With ωB97M-V//ωB97X-D3(BJ), we obtain for the abstraction reaction Si(CH3)4 + H → Si(CH2)(CH3)3 + H2 in the gas phase a ΔH_rxn at 298 K of -6.3 kJ/mol, a Gibbs free energy of reaction at 100 °C and 1 bar of -24.3 kJ/mol, a Gibbs free energy of reaction at 200 °C and 1 bar of -29.0 kJ/mol, a Gibbs free energy of reaction at 300 °C and 1 bar of -33.7 kJ/mol and a Gibbs free energy of reaction at 400 °C and 1 bar of -38.4 kJ/mol.
Calculations on the gas-phase protolysis SiH2I2 + PH3 → PH2SiH2I + HI with PBE0-D3(BJ)//ωB97X-D3(BJ) yield a ΔH_rxn at 298 K of 50.2 kJ/mol.
Calculations on the insertion reaction InF3 + SiF2 → In(SiF3)F2 in the gas phase with CCSD(T)//ωB97X-D3(BJ) yield a ΔH_rxn at 298 K of -279.4 kJ/mol.
Calculations on the gas-phase proton-transfer reaction VCl4 + N2H4 → V(NH2NH)Cl3 + HCl with r2SCAN-D4//ωB97X-D3(BJ) (remark: the same calculation in ωB97M-V missed its lab check on transition metals' reaction enthalpies) yield a ΔH_rxn at 298 K of -23.6 kJ/mol.
Calculations on the vapor-phase protolysis WOF4 + (CH3)2NNH2 -> WO(CH3N(CH3)NH)F3 + HF with PBE0-D3(BJ)//ωB97X-D3(BJ) (remark: the same calculation in ωB97M-V missed its lab check on transition metals' reaction enthalpies) yield a ΔH_rxn at 298 K of -4.9 kJ/mol.
With r2SCAN-D4//ωB97X-D3(BJ), we obtain for the insertion reaction W(CH3)6 + SiF2 → W(SiF2CH3)(CH3)5 in the gas phase (remark: the same calculation in ωB97M-V missed its lab check on transition metals' reaction enthalpies) a ΔH_rxn at 298 K of -225.5 kJ/mol.
With ωB97M-V//ωB97X-D3(BJ), we obtain for the gas-phase ligand exchange MoOCl4 + Al(N(CH3)2)3 → MoO(N(CH3)2)Cl3 + Al(N(CH3)2)2Cl (remark: not checked against measurements) a ΔH_rxn at 298 K of -130.0 kJ/mol, a Gibbs free energy of reaction at 100 °C and 1 bar of -141.0 kJ/mol, a Gibbs free energy of reaction at 200 °C and 1 bar of -143.5 kJ/mol, a Gibbs free energy of reaction at 300 °C and 1 bar of -146.0 kJ/mol and a Gibbs free energy of reaction at 400 °C and 1 bar of -148.4 kJ/mol.
Calculations on the gas-phase oxidative addition Rh(hfac)(CO)2 + HCl -> RhH(hfac)Cl(CO)2 (hfac = hexafluoroacetylacetonate) (hfac: hexafluoroacetylacetonate) with ωB97M-V//ωB97X-D3(BJ) (remark: this method missed its lab check on transition metals' reaction enthalpies) yield a ΔH_rxn at 298 K of 20.5 kJ/mol, a Gibbs free energy of reaction at 100 °C and 1 bar of 74.3 kJ/mol, a Gibbs free energy of reaction at 200 °C and 1 bar of 89.1 kJ/mol, a Gibbs free energy of reaction at 300 °C and 1 bar of 103.8 kJ/mol and a Gibbs free energy of reaction at 400 °C and 1 bar of 118.5 kJ/mol.